With r2SCAN meta-GGA, we obtain for a hydrogen–palladium defect pair ($\mathrm{H_{i}}$–$\mathrm{Pd_{Si}}$) in diamond cubic Si (space group #227) (charge 0, C1 symmetry, local vibrational mode: the 2nd highest of 2, mainly a stretch of Si-H) (remark: less sure, as it changed much in a smaller cell) a harmonic wavenumber of 1020 cm-1, a harmonic wavenumber (D in place of the defect's H) of 741 cm-1 and a harmonic wavenumber (³⁰Si in place of ²⁸Si at a Si 1.71 Å from the defect's H) of 1018 cm-1.
Calculations on the band of the N-C stretch of CH3 bonded to N (mixed with the skeletal bend at Hf bonded to three N and O; N-C stretch of CH2 bonded to C and N; the higher in wavenumber of 2 such; 2 modes per cell) at the reacting site before the step O-H* + O-Hf(NEtMe)3* → (O)2Hf(NEtMe)2* + HNEtMe (earlier: Hf(NEtMe)4 binds at O-H and loses NEtMe as HNEtMe) on amorphous SiO2 with 4.1 OH per nm² (1.5 nm² cell) with r2SCAN+rVV10 (remark: such values missed their lab check in r2SCAN+rVV10; one small patch, and a learned potential made the glass) yield a harmonic wavenumber (intensity-weighted mean) of 1130 cm-1.